{"formula": "LaPt2Si", "sg": "R-3m", "xc": "r2SCAN+SOC", "volume [Å³/atom]": 20.3}
{"formula": "orthorhombic ordered Ta0.5Nb0.5N", "sg": "No. 38", "xc": "PBEsol", "bulk modulus [GPa]": 352}
{"formula": "monoclinic K4InI3Br2", "sg": "No. 12", "xc": "r2SCAN", "volume [Å³/atom]": 41.1}
{"formula": "orthorhombic V6Mo3MnCr2", "sg": "No. 65", "case": "+1.2% uniaxial strain along [010]", "xc": "AM05", "density of states within about 0.4 eV of the Fermi level [states/eV per atom]": 0.795}
{"formula": "LaPbSbO6", "sg": "P312", "xc": "r2SCAN", "volume [Å³/atom]": 14.9}
{"formula": "tetragonal Ag2TeI4", "sg": "No. 87", "case": "-1.6% biaxial strain in the (100) plane", "xc": "GFN1-xTB (tight binding)", "lowest optical phonon at the zone centre (negative if imaginary) [cm⁻¹]": 37.59}
{"formula": "monoclinic Pb3CdSn2S6", "sg": "No. 12", "xc": "PBEsol", "elastic Debye temperature [K]": 228.2}
{"formula": "Mg2CdO3", "sg": "Immm", "xc": "HSE06", "remark": "doubtful: it includes the strain energy of another functional's geometry", "formation energy [eV/atom]": -1.51}
{"formula": "monoclinic Nb6C2ON3", "sg": "No. 8", "case": "-2.4% biaxial strain in the (001) plane", "xc": "r2SCAN+SOC", "density of states within about 0.4 eV of the Fermi level [states/eV per atom]": 0.147, "energy relative to the unstrained cell [meV/atom]": 24.36, "mean in-plane stress, positive in tension [GPa]": -14.37}
{"formula": "tetragonal Mg2ZnSeTe2", "sg": "No. 119", "xc": "PBEsol", "bulk modulus [GPa]": 44}
{"formula": "tetragonal indium orthophosphate (InPO4)", "sg": "No. 141", "xc": "r2SCAN", "elastic constant C33 [GPa]": 415.9, "elastic constant C44 [GPa]": 76.87, "highest zone-centre vibration of the computed cell [cm⁻¹]": 1048, "Poisson's ratio (Hill average)": 0.316, "longitudinal speed of sound in a polycrystal [km/s]": 6.938, "transverse speed of sound in a polycrystal [km/s]": 3.599}
{"formula": "orthorhombic GaAlPBi", "sg": "No. 25", "case": "on the lattice of GaAlPSb", "xc": "sX-LDA", "remark": "doubtful: the gap is so narrow that the bands may be crossed or inverted", "calculated band gap [eV]": 0.09}
{"formula": "Cs4Na2AsP", "sg": "P-6m2", "xc": "r2SCAN", "remark": "without LO-TO splitting", "highest zone-center phonon frequency [cm-1]": 160}
{"formula": "tetragonal MgScNi", "sg": "No. 107", "xc": "LDA", "density of states within about 0.2 eV of the Fermi level [states/eV per atom]": 0.594, "mean Fermi velocity [10⁵ m/s]": 4.344}
{"formula": "trigonal Ge6S5Se", "sg": "No. 164", "xc": "HSE06", "lowest optical phonon at the zone centre (negative if imaginary) [cm⁻¹]": -141.2}
{"formula": "orthorhombic BaGaSi", "sg": "No. 47", "xc": "HSE06", "density of states within about 0.2 eV of the Fermi level [states/eV per atom]": 0.358}